First-principles data

We ran LAK on r²SCAN geometries on an O atom (bonded to 4 Ga at 1.89 to 2.10 Å) in amorphous gallium zinc oxide with an atomic Ga:Zn ratio of 5:1 (no defects, quench #2) (remark: such values missed their lab check; a learned potential made the glass) and found that its ¹⁷O quadrupolar coupling constant C_Q is 2.84 MHz.